{"formula": "VBr2I", "sg": "Cmcm, orthorhombic", "case": "neutral vacancy on the Br sublattice (v_{Br}), 32-atom cell", "xc": "mTASK", "density of states within about 0.4 eV of the Fermi level [states/eV per atom]": 0.275, "spin polarisation near the Fermi level [%]": 99.88, "net spin moment of the cell [μB]": 17, "largest spin moment on one atom [μB]": 2.399}